Co2Al2Ge [P-3m1] | r²SCAN | net magnetic moment 0.00 μB/atom
Mg2PdIn [F-43m] | r²SCAN | net magnetic moment 0.00 μB/atom
Lu₂GeO₅ [C2/c, monoclinic] | r²SCAN | net magnetic moment 0.00 μB/atom
Ca₃SiO₅ (C3S) [P6₃mc, hexagonal] | r²SCAN | net magnetic moment 0.00 μB/atom
Ba₂Mn₂O₅ [Ama2, orthorhombic] | r2SCAN+U | net magnetic moment 0.00 μB/atom
Sc₂GeAs [Cmcm, orthorhombic] | r2SCAN+rVV10 | net magnetic moment 0.00 μB/atom
La₇Sn₃N₂ [Cmmm, orthorhombic] | r²SCAN | net magnetic moment 0.00 μB/atom
Bi₁₄MoO₂₄ [P1, triclinic] | HSE | net magnetic moment 0.00 μB/atom
Sc₄RuAl₃ [P4/mmm, tetragonal] | r²SCAN | net magnetic moment 0.00 μB/atom
DyHg6 [P4/mmm] | r²SCAN (remark: 4f moments left out) | net magnetic moment 0.00 μB/atom
La₂YSb₂ [Pnma, orthorhombic] | GGA-PBEsol (remark: the magnetic order is undecided) | net magnetic moment 0.14 μB/atom
Pt₃S₄ [R3̄m, rhombohedral] | optB86b-vdW | net magnetic moment 0.00 μB/atom